AgAl4Si [I41/amd]
functional: PBEsol
compression modulus: 84 GPa